Crystal	Symmetry	Functional	States at Fermi level with spin-orbit coupling [per eV per atom]
AlPt2Mg4Ge	P-6m2	DFT (r2SCAN)	0.15
Mg2IrSn2	C2/m	DFT (r2SCAN)	0.37
Pa3Sc3LiS8	R-3m	DFT (r2SCAN)	0.26
ordered Hf0.5Ti1.5Sb	Pmc21	DFT (r2SCAN)	0.68